DFT results

We ran r2SCAN+rVV10 on a C atom (bonded to 2 F and C) of intact adsorbed hexafluorobutadiene on OH-terminated m-ZrO$_{2}$(-111) (4.5 bridging OH nm⁻²) (0.75 nm⁻² coverage) and found that its bond length d(C-F) is 1.31 Å, its length of the C–C bond is 1.33 Å and its height h above the top non-H atom of the adsorbate-free slab is 2.8 Å.